DFT results

Ta2NbV3N6 (space group No. 174) was studied in r2SCAN meta-GGA, where its unit-cell parameter a equals 5.061 Å and its lattice parameter c equals 5.656 Å.

Within r2SCAN meta-GGA, Sr2Pt3AgAl4 (space group No. 115) is found to have a unit-cell parameter a of 4.468 Å and a lattice parameter c of 10.12 Å.

TiPt2Al4 (space group No. 166) was studied in r2SCAN meta-GGA, where its unit-cell parameter a equals 4.277 Å, its lattice parameter c equals 20.90 Å, its density ρ equals 8.217 g cm⁻³, its average nearest-neighbour interatomic distance equals 2.554 Å and its shortest interatomic distance equals 2.524 Å.

Within r2SCAN meta-GGA, an Ir dopant on a Te site (Ir_Te) in α-TeO2 (doped with 6.25% iridium) is found to have a unit-cell parameter a of 4.841 Å, a lattice parameter c of 7.464 Å, an average bond length at the dopant site (4 nearest neighbors) of 1.958 Å and a relative change in mean atomic volume of -3.260 %.

Within r2SCAN meta-GGA, TaNbMoAl9 (space group No. 8) is found to have a unit-cell parameter a of 9.258 Å, a b of 3.874 Å and a lattice parameter c of 11.32 Å.

Al substituting for Ga (site 1 of 2) in Sr2AgGa3 (space group Fmmm) (1 in 18) was studied in r2SCAN meta-GGA, where its unit-cell parameter a equals 8.701 Å, its b equals 9.075 Å, its lattice parameter c equals 15.66 Å, its average bond length at the dopant site (3 nearest neighbors) equals 2.569 Å and its relative change in mean atomic volume equals 0.336 %.

A H dopant on a N site (H_N) in pyrite-type PdN2 (substitution level 1/32) was studied in r2SCAN meta-GGA, where its unit-cell parameter a equals 5.001 Å and its average distance from the dopant site to its nearest neighbor equals 1.036 Å.

Re substituting for Cu in delafossite CuAlO2 (space group R-3m) (1 in 16) was studied in r2SCAN meta-GGA, where its unit-cell parameter a equals 2.846 Å, its lattice parameter c equals 17.08 Å, its average bond length at the dopant site (2 nearest neighbors) equals 1.999 Å and its relative change in mean atomic volume equals 0.849 %.

K2SCl6 (space group Fm-3m) was studied in r2SCAN meta-GGA, where its unit-cell parameter a equals 9.731 Å.

Within r2SCAN meta-GGA, Pd3AgS4 (space group No. 84) is found to have a unit-cell parameter a of 6.662 Å and a lattice parameter c of 6.603 Å.

A (10-10)-oriented slab of Sc2FeCo3 (thickness ≈ 8 Å, indices referred to the ordered cell) was studied in GGA-PBEsol, where its unit-cell parameter a equals 4.861 Å, its b equals 7.727 Å, its average nearest-neighbour interatomic distance equals 2.464 Å and its separation of the outermost nuclei along the surface normal equals 7.114 Å.

Ba7Au2In2 (space group No. 12) was studied in r2SCAN meta-GGA, where its unit-cell parameter a equals 9.211 Å, its b equals 12.87 Å and its lattice parameter c equals 8.166 Å.